DFT results

yttrium monoaluminate (space group R-3c, rhombohedral), (0001) in-plane biaxial strain of +2% by WC → calculated band gap 4.71 eV
Cs2BaPbCl6 (space group P4/mmm, tetragonal), at 6 GPa by PBE+D3 → volume 33.3 Å³/atom
Ti2Si3C5 (space group R3m, rhombohedral), in the Zr2Si3C5 lattice by r²SCAN → electron effective mass 0.81 m_e
Al3AsSe3 (space group R3m, rhombohedral) by PET-OMat-S (machine-learned potential) → elastic constant C11 59.78 GPa, elastic constant C12 49.90 GPa, elastic constant C13 24.17 GPa, elastic constant C33 27.11 GPa, elastic constant C44 4.56 GPa
HfGeO4 (space group Pmmn) by MACE-MPA-0 (machine-learned potential) (remark: doubtful: it relaxed to a cell whose proportions differ from the given one's by over 8%) → formation energy -2.54 eV/atom
Ge2SSe3 (space group C2), +1% biaxial strain in the (100) plane by PBE → energy relative to the unstrained cell 0.172 meV/atom, mean in-plane stress, positive in tension 0.147 GPa
NaTiSSe (space group Pmm2) by LDA → volume 24.7 Å³/atom
bromide of Millon's base (space group R3m, rhombohedral), at 4 GPa by r2SCAN+D3(BJ) → calculated band gap 0.00 eV